Computed values

formula; space group; system; method; remark; segregation energy to the dislocation with E_F at VBM + 0.16 eV, sign chosen so that positive means attraction [eV]; segregation energy to the dislocation with E_F at VBM + 2.15 eV, sign chosen so that positive means attraction [eV]
GaN; P63mc; O on N's site at the perfect basal screw dislocation, Burgers vector 1/3⟨11-20⟩, line along ⟨11-20⟩, core structure: shuffle set, in the middle of a six-membered ring, one defect per 12.7 Å of line; DFT-r2SCAN; this method missed its lab check in Si; 0.63; 0.63